DFT results

Task: estimate the r2SCAN+rVV10 result for a free-standing (100) slab of nonpolar orthorhombic (Pbcn) HfO2 with 6 cation layers (clean surfaces, biaxial strain ε = +1.5%, indices of the 4.9 × 5.7 × 5.2 Å bulk cell) (remark: not checked against measurements).
Answer: mean cation Bader charge in cation layer 1 (counted from the surface, mean of both faces) 2.54 e, mean cation Bader charge in cation layer 2 (counted from the surface, mean of both faces) 2.66 e and mean cation Bader charge in cation layer 3 (counted from the surface, mean of both faces) 2.67 e

Q: What does r2SCAN+rVV10 give for a free-standing (111) film of 5 cation layers cut from non-polar orthorhombic (Pbcn) Hf0.5Zr0.5O2 (indexed on a 4.9 × 5.7 × 5.2 Å cell, Hf and Zr in alternate planes, at +3% biaxial strain, bare) (remark: not checked against measurements; it may have no barrier to the lower form; only metastable)?
A: The mean cation Bader charge in cation layer 1 (counted from the polarization's positive face) is 2.62 e, the mean cation Bader charge in cation layer 2 (counted from the polarization's positive face) is 2.68 e, the mean cation Bader charge in cation layer 3 (counted from the polarization's positive face) is 2.68 e, the mean cation Bader charge in cation layer 4 (counted from the polarization's positive face) is 2.68 e and the mean cation Bader charge in cation layer 5 (counted from the polarization's positive face) is 2.62 e.

Q: What does r2SCAN+rVV10 give for an isolated slab with 6 metal-atom layers built from bulk P21/c ZrO2 in the (001) orientation (biaxially strained by +1.5%, no adsorbates) (remark: not checked against measurements)?
A: The mean cation Bader charge in cation layer 1 (counted from the surface, mean of both faces) is 2.60 e, the mean cation Bader charge in cation layer 2 (counted from the surface, mean of both faces) is 2.67 e and the mean cation Bader charge in cation layer 3 (counted from the surface, mean of both faces) is 2.67 e.